First-principles data

crystal & symmetry & method & calculated energy gap [eV] \\
\hline
NaAgY$_{2}$S$_{4}$ & P2/m, monoclinic & HSE06 hybrid DFT & 2.86 \\